SnPbGe2Te6 in P312 by DFT-LDA (remark: doubtful: the cell and its end members may not have kept one structure) → mixing energy relative to SnGeTe3 and PbGeTe3 in the P-31m structure -3.909 meV atom⁻¹